1. Pd4P (palladium phosphide) (I41/a), (001) face, slab thickness = 5.6 Å: mBEEF N(E) within ~0.2 eV of E_F 0.598 states/eV per atom
2. ordered ScIn0.8Ga0.2 (P4/mmm): r2SCAN+SOC N(E) within ~0.2 eV of E_F 0.766 states/eV per atom